First-principles data

hexagonal Ge4 Ni6 Sr1 (P-6m2) | r2SCAN | volume 13.9 Å³ per atom